{"compound": "amorphous oxide of Ga and Zn in the atomic ratio 1:1", "system": "O atom (bonded to 2 Ga and 1 Zn at 1.86 to 2.04 Å), defect-free, quenched sample 6", "method": "r²SCAN with semicore states", "remark": "such values missed their lab check; a learned potential made the glass", "quadrupole coupling C_Q of ¹⁷O [MHz]": 4.54}
{"compound": "amorphous oxide of Ga and Zn in the atomic ratio 2:1", "system": "O atom (bonded to 2 Ga and 1 Zn at 1.87 to 1.99 Å), defect-free, quenched sample 8", "method": "r²SCAN with semicore states", "remark": "such values missed their lab check; a learned potential made the glass", "quadrupole coupling C_Q of ¹⁷O [MHz]": 4.48}
{"compound": "amorphous In-Zn oxide (In:Zn = 1:2)", "system": "O atom (bonded to 1 In and 3 Zn; 2.66 Å from the defect) at an O vacancy holding one H (charge +1; as H on metal; the missing O was bonded to 1 In and 3 Zn; nearest metals Zn at 1.7 Å, In at 1.9 Å, Zn at 2.2 Å, Zn at 2.7 Å and In at 3.3 Å)", "method": "HSE06 on r²SCAN geometries", "remark": "such values missed their lab check; a learned potential made the glass", "quadrupole coupling C_Q of ¹⁷O [MHz]": -3.35}
{"compound": "amorphous In-Ga-Zn oxide (In:Ga:Zn = 1:4:1)", "system": "O atom (bonded to 4 Ga; 3.91 Å from the defect) at an O vacancy holding two H (charge +2; as one H on metal and a hydroxyl; the missing O was bonded to 2 Ga and 1 Zn; nearest metals Ga at 1.9 Å, Ga at 2.2 Å, Zn at 2.6 Å, Ga at 3.0 Å and Ga at 3.6 Å)", "method": "DFT (r2SCAN)", "remark": "such values missed their lab check; a learned potential made the glass", "quadrupole coupling C_Q of ¹⁷O [MHz]": 1.60, "field-gradient asymmetry η": 0.34}
{"compound": "amorphous 3:2:1 indium-gallium-zinc oxide", "system": "O atom (bonded to 3 In and 1 Zn at 1.99 to 2.20 Å), defect-free, quenched sample 5", "method": "LAK on r²SCAN geometries", "remark": "such values missed their lab check; a learned potential made the glass", "quadrupole coupling C_Q of ¹⁷O [MHz]": -1.67}
{"compound": "amorphous 1:3:2 indium-gallium-zinc oxide", "system": "O atom (bonded to 2 Ga and 1 Zn at 1.82 to 2.04 Å), defect-free, quenched sample 8", "method": "LAK on r²SCAN geometries", "remark": "such values missed their lab check; a learned potential made the glass", "quadrupole coupling C_Q of ¹⁷O [MHz]": 5.26}
{"compound": "amorphous oxide of In and Zn in the atomic ratio 2:1", "system": "O atom (bonded to 2 In and 2 Zn; 2.84 Å from the defect) at an O vacancy holding two H (charge 0; as two H on metals; the missing O was bonded to 1 In and 2 Zn; nearest metals Zn at 2.0 Å, In at 2.1 Å, Zn at 2.3 Å, In at 3.4 Å and In at 3.4 Å)", "method": "DFT (r2SCAN)", "remark": "such values missed their lab check; a learned potential made the glass", "quadrupole coupling C_Q of ¹⁷O [MHz]": -2.13, "field-gradient asymmetry η": 0.72}
{"compound": "amorphous oxide of In and Ga in the atomic ratio 1:5", "system": "O atom (neighbours Ga at 1.81 Å (which has 4 O), Ga at 1.89 Å (5 O), Ga at 2.00 Å (4 O); 2.4 Å from the defect) at an O vacancy with one H 4.1 Å away (charge +1; as H on metal; the missing O was bonded to 3 Ga; the metals nearest to the vacant site are Ga at 2.2 Å, Ga at 2.6 Å, Ga at 2.9 Å, Ga at 3.1 Å and Ga at 3.1 Å)", "method": "HSE06 on r²SCAN geometries", "remark": "such values missed their lab check; a learned potential made the glass", "quadrupole coupling C_Q of ¹⁷O [MHz]": 4.03, "field-gradient asymmetry η": 0.75}
{"compound": "amorphous oxide of In and Ga in the atomic ratio 1:2", "system": "O atom (bonded to 3 In; 3.08 Å from the defect) at an O vacancy holding one H (charge +1; as H on metal; the missing O was bonded to 3 In and 1 Ga; nearest metals Ga at 1.9 Å, In at 2.1 Å, In at 2.3 Å, In at 2.7 Å and In at 3.6 Å)", "method": "DFT (r2SCAN)", "remark": "such values missed their lab check; a learned potential made the glass", "quadrupole coupling C_Q of ¹⁷O [MHz]": 5.38, "field-gradient asymmetry η": 0.40}
{"compound": "amorphous oxide of In and Ga in the atomic ratio 2:1", "system": "O atom (bonded to 2 In and 1 Ga at 1.85 to 2.32 Å), defect-free, quenched sample 4", "method": "r²SCAN with semicore states", "remark": "such values missed their lab check; a learned potential made the glass", "quadrupole coupling C_Q of ¹⁷O [MHz]": 4.72}
{"compound": "amorphous oxide of Ga and Zn in the atomic ratio 5:1", "system": "O atom (neighbours Ga at 1.83 Å (which has 4 O), Ga at 1.91 Å (4 O), Zn at 2.00 Å (5 O); 2.59 Å from the defect) at an O vacancy (charge 0; the missing O was bonded to 3 Ga; nearest metals Ga at 1.5 Å, Ga at 1.8 Å, Ga at 2.4 Å, Zn at 3.2 Å and Ga at 3.5 Å)", "method": "LAK on r²SCAN geometries", "remark": "such values missed their lab check; a learned potential made the glass", "quadrupole coupling C_Q of ¹⁷O [MHz]": 5.69, "field-gradient asymmetry η": 0.68}
{"compound": "amorphous 4:1:1 indium-gallium-zinc oxide", "system": "O atom (bonded to 2 In, 1 Ga and 1 Zn; 3.25 Å from the defect) at interstitial H (charge +1; as a hydroxyl; nearest metals In at 2.7 Å, Zn at 2.7 Å, Zn at 2.8 Å, In at 2.8 Å and In at 2.9 Å)", "method": "LAK on r²SCAN geometries", "remark": "such values missed their lab check; a learned potential made the glass", "quadrupole coupling C_Q of ¹⁷O [MHz]": 2.67}
{"compound": "amorphous oxide of In and Zn in the atomic ratio 1:1", "system": "O atom (bonded to 2 In and 2 Zn at 2.00 to 2.20 Å), defect-free, quenched sample 7", "method": "r²SCAN with semicore states", "remark": "such values missed their lab check; a learned potential made the glass", "quadrupole coupling C_Q of ¹⁷O [MHz]": -1.02}
{"compound": "amorphous 2:1:3 indium-gallium-zinc oxide", "system": "O atom (bonded to 1 Ga and 3 Zn; 3.02 Å from the defect) at an O vacancy holding one H (charge -1; as H on metal; the missing O was bonded to 2 In, 1 Ga and 1 Zn; nearest metals In at 2.0 Å, In at 2.2 Å, Zn at 2.5 Å, Ga at 3.0 Å and Zn at 3.1 Å)", "method": "DFT (r2SCAN)", "remark": "such values missed their lab check; a learned potential made the glass; metals trap two of the electrons, and in HSE06 such forms are almost never as stable as charge +1", "quadrupole coupling C_Q of ¹⁷O [MHz]": 4.18, "field-gradient asymmetry η": 0.86}
{"compound": "amorphous In-Ga oxide (In:Ga = 3:1)", "system": "O atom (bonded to 4 In; 3.59 Å from the defect) at an O vacancy (charge +2; the missing O was bonded to 3 In and 1 Ga; nearest metals Ga at 2.0 Å, In at 2.3 Å, In at 2.7 Å, In at 2.8 Å and In at 3.1 Å)", "method": "HSE06 on r²SCAN geometries", "remark": "such values missed their lab check; a learned potential made the glass", "quadrupole coupling C_Q of ¹⁷O [MHz]": 2.21}
{"compound": "Ga2O3 in the amorphous phase", "system": "O atom (bonded to 3 Ga at 1.82 to 1.89 Å), defect-free, quenched sample 8", "method": "r²SCAN with semicore states", "remark": "such values missed their lab check; a learned potential made the glass", "quadrupole coupling C_Q of ¹⁷O [MHz]": 4.87}
{"compound": "amorphous In-Zn oxide (In:Zn = 1:3)", "system": "O atom (bonded to 1 In and 3 Zn; 2.95 Å from the defect) at an O vacancy with one H 3.7 Å away (charge -1; as H on metal; the missing O was bonded to 4 Zn; the metals nearest to the vacant site are Zn at 1.3 Å, Zn at 1.7 Å, Zn at 1.7 Å, Zn at 2.8 Å and In at 3.3 Å)", "method": "DFT (r2SCAN)", "remark": "such values missed their lab check; a learned potential made the glass; it may ionize in a larger cell; metals trap two of the electrons, and in HSE06 such forms are almost never as stable as charge +1; includes a lasting rearrangement of the glass", "quadrupole coupling C_Q of ¹⁷O [MHz]": -1.40, "field-gradient asymmetry η": 0.88}
{"compound": "amorphous 10:1:1 indium-gallium-zinc oxide", "system": "O atom (bonded to 2 In and 1 Zn; 3.14 Å from the defect) at an O vacancy holding two H (charge 0; as two H on metals; the missing O was bonded to 3 In and 1 Ga; nearest metals Ga at 1.8 Å, In at 2.3 Å, In at 2.4 Å, In at 2.5 Å and In at 3.6 Å)", "method": "HSE06 on r²SCAN geometries", "remark": "such values missed their lab check; a learned potential made the glass; includes a lasting rearrangement of the glass", "quadrupole coupling C_Q of ¹⁷O [MHz]": 4.96}
{"compound": "amorphous oxide of In and Zn in the atomic ratio 1:5", "system": "O atom (bonded to 1 In and 3 Zn at 1.89 to 2.23 Å), defect-free, quenched sample 6", "method": "LAK on r²SCAN geometries", "remark": "such values missed their lab check; a learned potential made the glass", "quadrupole coupling C_Q of ¹⁷O [MHz]": 4.76}
{"compound": "amorphous InGaZnO4 of low density (5.53 g/cm³)", "system": "O atom (bonded to 1 In, 1 Ga and 1 Zn; 3.04 Å from the defect) at an O vacancy holding one H (charge -1; as H on metal; the missing O was bonded to 1 Ga and 2 Zn; nearest metals Zn at 1.2 Å, Zn at 1.8 Å, Ga at 1.9 Å, Zn at 3.3 Å and Ga at 3.8 Å)", "method": "HSE06 on r²SCAN geometries", "remark": "such values missed their lab check; a learned potential made the glass; it may ionize in a larger cell; metals trap two of the electrons, and in HSE06 such forms are almost never as stable as charge +1", "quadrupole coupling C_Q of ¹⁷O [MHz]": 4.90}
{"compound": "amorphous In-Ga-Zn oxide (In:Ga:Zn = 3:1:1)", "system": "O atom (bonded to 3 In; 3.53 Å from the defect) at an O vacancy holding one H (charge +1; as H on metal; the missing O was bonded to 2 In and 2 Zn; nearest metals Zn at 1.5 Å, In at 2.2 Å, In at 2.3 Å, Zn at 2.3 Å and Zn at 3.4 Å)", "method": "DFT (r2SCAN)", "remark": "such values missed their lab check; a learned potential made the glass", "quadrupole coupling C_Q of ¹⁷O [MHz]": 5.09, "field-gradient asymmetry η": 0.42}
{"compound": "amorphous In-Ga-Zn oxide (In:Ga:Zn = 2:1:2)", "system": "O atom (bonded to 2 In and 2 Zn; to 2 In, 1 Ga and 1 Zn without the defect; 3.93 Å from the defect) at an O vacancy with one H 2.1 Å away (charge -1; as H on metal; the missing O was bonded to 3 In and 1 Zn; the metals nearest to the vacant site are Zn at 1.7 Å, In at 1.7 Å, In at 2.1 Å, In at 2.6 Å and Zn at 3.6 Å)", "method": "DFT (r2SCAN)", "remark": "such values missed their lab check; a learned potential made the glass; it may ionize in a larger cell; metals trap two of the electrons, and in HSE06 such forms are almost never as stable as charge +1", "quadrupole coupling C_Q of ¹⁷O [MHz]": 2.88, "field-gradient asymmetry η": 0.44}
{"compound": "amorphous 2:3:1 indium-gallium-zinc oxide", "system": "O atom (bonded to 1 In and 2 Ga at 1.84 to 2.23 Å), defect-free, quenched sample 6", "method": "r²SCAN with semicore states", "remark": "such values missed their lab check; a learned potential made the glass", "quadrupole coupling C_Q of ¹⁷O [MHz]": 5.49}
{"compound": "amorphous oxide of In and Zn in the atomic ratio 5:1", "system": "O atom (bonded to 4 In; 2.99 Å from the defect) at an O vacancy holding one H (charge -1; as H on metal; the missing O was bonded to 4 In; nearest metals In at 1.9 Å, In at 2.0 Å, In at 2.3 Å, In at 2.9 Å and Zn at 3.7 Å)", "method": "HSE06 on r²SCAN geometries", "remark": "such values missed their lab check; a learned potential made the glass; it may ionize in a larger cell; metals trap two of the electrons, and in HSE06 such forms are almost never as stable as charge +1", "quadrupole coupling C_Q of ¹⁷O [MHz]": -2.25}